| Compound | Space group | Theory | Result |
|---|---|---|---|
| Bi1 In1 S2 | No. 187 | DFT (PBEsol) | a-axis lattice constant 3.824 Å; lattice parameter c 8.798 Å; D_calc 5.781 g cm⁻³; mean NN distance 2.705 Å; shortest bond length from Bi to its first coordination sphere 2.803 Å; distance from bismuth to the furthest atom in its first coordination sphere 2.803 Å |
| ordered Sc0.5Ga0.5N | No. 123 | DFT (PBE) | a-axis lattice constant 3.116 Å; lattice parameter c 4.438 Å; D_calc 5.499 g cm⁻³; mean NN distance 2.203 Å; shortest bond length from Sc to its first coordination sphere 2.203 Å; distance from scandium to the furthest atom in its first coordination sphere 2.219 Å |